crystal & symmetry & case & theory & remark & result \\
\hline
TiB2 & P6/mmm & Mn on B's site & PBEsol on r2SCAN geometries & - & magnetic moment of Mn 1.17 μB \\
Nb2N & P-31m & Mn migration by the vacancy mechanism, on Nb's site, paired with a vacancy of Nb & optB86b-vdW on r2SCAN geometries & - & magnetic moment of Mn (at the transition state) 1.37 μB \\
hexagonal Ti2AlN & P63/mmc & diffusion of interstitial Mn & RPBE on r2SCAN geometries & - & magnetic moment of Mn (at the transition state) 2.46 μB \\
cubic iridium (Ir) & Fm-3m & Mn_Ir-N_i pair, supercell of 108 sites, d_pair = 1.80 Å, no host neighbors in common, CN(N–Ir) = 3 & r2SCAN & the functionals find different magnetic states & magnetic moment of Mn 3.04 μB; magnetic moment of N 0.08 μB \\
hexagonal vanadium aluminium carbide (V2AlC) & P63/mmc & Mn diffusion via vacancies, occupying the Al lattice site, associated with a missing Al atom & RPBE on r2SCAN geometries & - & magnetic moment of Mn (in the lowest state) 3.17 μB \\
tetragonal Ta4N5 & I4/m & Mn in an interstitial position (Mn_{i}) & PBEsol on r2SCAN geometries & - & magnetic moment of Mn 3.43 μB \\